Calculated properties

Formula, Space group, Case, experiment, Functional, Remark, Result
AgMgScTl, F-43m, -, -, LDA, -, N(EF) 0.372 states/eV per atom; average Fermi velocity 6.866 10⁵ m/s
AlB2N3, Amm2, -, -, revPBE, doubtful: it includes the strain energy of another functional's geometry, heat of formation -0.94 eV atom⁻¹
GeSiO4, C2, -, -, PBEsol, without LO-TO splitting, highest optical phonon frequency at Γ 1127 cm-1
Fe3Mn3N2Sn2, P-4m2, "+1.6% (100) biaxial strain, out-of-plane dimension fixed", -, PET-OMat-S (machine-learned potential), -, energy relative to the unstrained structure 4.749 meV per atom; average in-plane stress (tensile positive) 4.034 GPa
Si3Sn2, Imm2, -, -, LAK, doubtful: it includes the strain energy of another functional's geometry, heat of formation 0.21 eV atom⁻¹
AuBaBi, P6_3/mmc, -, -, PBEsol, -, heat of formation -0.80 eV atom⁻¹
ClPW, P-6m2, -, -, LAK, -, computed Eg 0.00 eV
Bi2CuS4, -, atomically thin sheet, -, r2SCAN, -, average DOS within approximately ±0.2 eV of the Fermi level 0.519 states/eV per atom
IrO6V3, R3m, +3% isotropic strain within the (0001) plane, -, PBE, -, V/N 20.9 A^3/atom
Ca4GeN4, P2_1/c, -1.5% isotropic strain within the (010) plane, -, HSE06, -, computed minimum direct energy gap 2.501 eV
Hf2O10Zr3, R-3m, -, -, SevenNet-l3i5+D3(BJ) (machine-learned potential), -, V/N 11.0 A^3/atom
CoNi4Si10, R-3m, +1% axial strain in the [0001] direction, -, MACE-MPA-0 (machine-learned potential), -, V/N 13.4 A^3/atom
Fe2NiPt, P2/m, -, -, RPBE, -, average DOS within approximately ±0.2 eV of the Fermi level 0.890 states/eV per atom; average Fermi velocity 3.136 10⁵ m/s; near-EF spin polarization -62.56 %; largest local magnetic moment (spin contribution) 2.874 μ_B
Cu2ErY, Fm-3m, fixed YCu2In cell, -, PBEsol, -, average DOS within approximately ±0.2 eV of the Fermi level 1.454 states/eV per atom; average Fermi velocity 1.923 10⁵ m/s; near-EF spin polarization -60.46 %; modulus of rigidity (Hill average) 47.33 GPa; polycrystalline Young's modulus (Hill) 125.5 GPa; C11 164.7 GPa
Ba2ZrTiO6, Fm-3m, -3.6% uniaxial strain along [001], -, rigid-ion Morse (force field), -, energy relative to the unstrained structure 12.09 meV per atom; uniaxial stress (tension positive) -8.301 GPa
Mg2HgZnO4, P4mm, P4mm order with 57% unlike pairs, -, PBE, -, relative energy vs. the P4mm ordering with 29% heteroatomic pairs -0.930 meV per atom
MoP, P-6m2, -0.8% uniaxial strain along [0001], -, r2SCAN, -, average DOS within approximately ±0.2 eV of the Fermi level 0.389 states/eV per atom; average Fermi velocity 6.189 10⁵ m/s; energy relative to the unstrained structure 1.263 meV per atom; uniaxial stress (tension positive) -3.374 GPa
ClIPb, F-43m, -, -, PBE, -, heat of formation -0.90 eV atom⁻¹
CHf4N7Ti4, Amm2, -, -, PBEsol, -, lattice constant a 4.377 angstrom; cell parameter along the b axis 8.765 angstrom; lattice parameter c 8.767 angstrom; mass density 10.03 g/cc; average nearest-neighbor distance ⟨dNN⟩ 2.153 angstrom; min. Hf–1NN distance 2.161 angstrom
S2Se8Sn3V2, P3m1, -, -, optB88-vdW, -, net magnetic moment μ 0.15 μB/atom
FeNi2O4, Fd-3m, +1.6% isotropic strain within the (001) plane, -, PET-OMAD-S (machine-learned potential), -, energy relative to the unstrained structure 1.679 meV per atom; average in-plane stress (tensile positive) 2.035 GPa
AuGeSc, P6_3mc, +1% isotropic strain within the (11-20) plane, -, PBEsol, -, energy relative to the unstrained structure 1.726 meV per atom; average in-plane stress (tensile positive) 1.532 GPa
Si4Ta3Zr, Pmm2, -, -, MS2, doubtful: it includes the strain energy of another functional's geometry, heat of formation -0.21 eV atom⁻¹
CaO6PbZr2, P4/mmm, -, -, PBEsol, -, mass density 6.235 g/cc; average nearest-neighbor distance ⟨dNN⟩ 2.228 angstrom; lattice constant a 5.829 angstrom; lattice parameter c 4.121 angstrom; avg. NN distance at the Zr site (6 neighbors) 2.061 angstrom
HfNi5, F-43m, "+3% uniaxial strain along [110], other dimensions held", -, PBE, -, computed Eg 0.00 eV
Hf3S4Si4Zr, I4mm, +1.6% isotropic strain within the (100) plane, -, r2SCAN, -, V/N 17.2 A^3/atom
Fe2MnNi6Pd3, Pm, -, -, MACE-MPA-0 (machine-learned potential), -, frequency of the lowest Γ-point optical mode (negative values denote imaginary frequencies) 87.50 cm-1
Ge5Se3SnTe3, -, atomically thin sheet, -, PBE, doubtful, valence band maximum below the vacuum level 4.19 eV
S5SeSn3, P3m1, -2.25% isotropic strain within the (0001) plane, -, LDA, -, V/N 21.5 A^3/atom
L12 FePd3, Pm-3m, -, "saturation moment per atom 1.1 μB (Cu3Au type, atomically ordered, low temperature)", optB88-vdW, -, net magnetic moment μ 1.07 μB/atom
GeV2Te4, I-4m2, -, -, PBEsol, -, computed Eg 0.00 eV
Mo4SSe5Te2, P3m1, -0.8% biaxial strain in the (0001) plane, -, PBE+D3(BJ), -, V/N 20.1 A^3/atom